First-principles data

compound & symmetry & system & theory & remark & result \\
\hline
FIRb & - & thin (101)-oriented layer, roughly 8 angstroms thick, using the ordered phase's crystallographic axes, outermost rubidium atoms replaced by cesium & HISS & - & computed band gap 3.2 eV \\
FeNb$_{3}$Zr$_{2}$ & R$\bar{3}$m, rhombohedral & - & DFT (LDA) & - & mean density of states in a window of roughly ±0.4 eV centred on E$_{F}$ 0.968 states/eV per atom \\
GaIn$_{6}$N$_{7}$ & R$\bar{3}$, rhombohedral & - & DFT-PBEsol & - & bulk modulus 182 GPa \\
Rh$_{5}$W$_{3}$ & Amm2, orthorhombic & V$_{W}^{×}$ center (site 2 of 3), calculated in a cell of 32 atoms & HSE12s & - & mean density of states in a window of roughly ±0.4 eV centred on E$_{F}$ 0.544 states/eV per atom \\
PtPdTeSe3 & Pc & (010) surface, 18.0 Å film & DFT-r2SCAN & doubtful: it includes the strain energy of another functional's geometry & E$_{surf}$ 0.7 J m⁻² \\
Fe2GaB2 & Cmmm & - & rMS-RPBEl & - & mean density of states in a window of roughly ±0.4 eV centred on E$_{F}$ 0.271 states/eV per atom; degree of spin polarisation around E$_{F}$ 2.63 %; maximum atom-resolved spin moment 1.506 μ_B \\
In$_{2}$Se$_{6}$Zn$_{3}$ & R3, rhombohedral & Hg$_{In}$ center (site 2 of 2), 1 in every 6 substituted & DFT-r2SCAN & - & substitution energy E$_{sub}$ 2.1 eV \\
ordered Cs$_{0.625}$Na$_{0.375}$Te & Cm, monoclinic & - & vdW-DF-cx & doubtful: it includes the strain energy of another functional's geometry & energy relative to the composition-weighted average of NaTe and CsTe in their Pbam forms 29.87 meV atom⁻¹ \\
(001)-oriented Al$_{2}$NiSc surface & Cmcm, orthorhombic & d$_{slab}$ = 6.6 Å & DFT-PBEsol & - & work function φ 4.0 eV \\
(101)-oriented BaLa$_{2}$Mg$_{3}$ surface & P4/mmm, tetragonal & d$_{slab}$ = 11.4 Å & BEEF-vdW & - & work function φ 3.0 eV \\
Nb6RuIn & Pm-3 & Au substituting for Ru, 1 in 4 & r2SCAN+SOC & - & mean density of states in a window of roughly ±0.4 eV centred on E$_{F}$ 0.856 states/eV per atom \\
Sb$_{4}$Ta$_{5}$ & I4/m, tetragonal & V$_{Ta}^{×}$ center (13-fold site), 27-atom supercell, Sb-rich conditions & r2SCAN-L & doubtful: it includes the strain energy of another functional's geometry & E$_{form}$ 1.2 eV \\
PdBr3 & C2/m & sheet, 2 layers & TASK & - & work function φ 5.9 eV \\
HfTiSnS6 & - & sheet & HISS+SOC & - & valence band maximum below the vacuum level 7.3 eV \\
MoTe$_{8}$Ti$_{2}$Zr & P2/m, monoclinic & freestanding sheet, 1L & DFT (LDA) & not the ground state; doubtful: the run may have ended in a false, metastable or unconverged electronic or spin state & degree of spin polarisation around E$_{F}$ -0.33 %; maximum atom-resolved spin moment 0.347 μ_B \\
Al$_{3}$Nb$_{2}$Zn & P6$_{3}$/mmc, hexagonal & - & PET-MAD-S 1.6 (machine-learned potential) & - & elastic modulus C$_{44}$ 92.51 GPa; isotropic Poisson ratio (VRH) 0.215; polycrystalline longitudinal sound velocity 6.756 km s⁻¹; polycrystalline transverse sound velocity 4.072 km s⁻¹; elastic Debye temperature θ$_{D}$ 538.7 K \\
(100)-oriented Co$_{2}$RuTa surface & I4/mmm, tetragonal & d$_{slab}$ = 7.4 Å & HISS & doubtful: it includes the strain energy of another functional's geometry & E$_{surf}$ 3.4 J m⁻² \\
Ga3AlP2As2 & P-4m2 & Zn substituting for Al, 1 in 4 & DFT-PBEsol & - & computed largest energy gap near the Fermi level 1.125 eV; computed highest occupied to lowest unoccupied eigenvalue gap 0.000 eV \\
HfAuZn4 & P6/mmm & (11-20) surface, 8.6 Å film & r2SCAN+D3(BJ)+SOC & doubtful: it includes the strain energy of another functional's geometry & E$_{surf}$ 1.7 J m⁻² \\
TaCo2Al & Fm-3m & In substituting for Ta, 1 in 8 & PBEsol+DMFT & - & largest screened d-shell local moment in the paramagnetic phase 0.510 μ_B; largest instantaneous d-shell magnetic moment 1.462 μ_B \\
(001)-oriented In$_{5}$Ir$_{2}$ surface & C2/c, monoclinic & d$_{slab}$ = 3.8 Å & DFT (LDA) & doubtful: it includes the strain energy of another functional's geometry & E$_{surf}$ 1.3 J m⁻² \\
Mo$_{2}$NbSi$_{8}$W & I4/mmm, tetragonal & V$_{Si}^{×}$ center (next to 1 Mo, 2 Nb, 5 Si and 2 W), 24-atom supercell, elemental reference states & PET-MAD-S 1.6 (machine-learned potential) & - & E$_{form}$ 2.3 eV \\
At$_{2}$Sn & P6$_{3}$mc, hexagonal & freestanding sheet, 1L & DFT-PBEsol & - & electron affinity (EA) 3.9 eV \\
La$_{4}$O$_{12}$Ti$_{3}$ & R$\bar{3}$, rhombohedral & Ta$_{Ti}$ center (site 2 of 2), 1 in every 6 substituted & r2SCAN+D3(BJ)-ATM & - & net spin magnetization integrated over the cell 1 μ_B; maximum atom-resolved spin moment 0.347 μ_B \\